First-principles data

Calculations on triclinic Bi$_{30}$CrGdS$_8$Se$_{40}$ [P1, No. 1] with r2SCAN+rVV10 yield an E$_{form}$ of -0.42 eV per atom. Calculations on N on O's site in PbPtTeO6 [P-31c] with the study of a defect (r2SCAN, against HSE06's band edges) yield a ΔH$_f$ of the defect at E$_F$ = E$_{VBM}$ + E$_g$/2 in its most favorable growth limit of 3.47 eV. Calculations on the (10$\bar{1}$1) hexagonal Cu$_2$Hf surface [P6/mmm, No. 191] with r2SCAN yield a specific surface energy of 1.82 J/m2. Calculations on trigonal B$_{12}$KN$_{15}$Sb$_6$Sc$_{24}$ [P$\bar{3}$1m, No. 162] with PBEsol yield a calculated band gap of 0.00 eV.